Computed values

HfSnS2Se2 (space group P3m1), at 2 GPa by MACE-MPA-0+D3(BJ) (machine-learned potential) → V/N 22.2 A^3/atom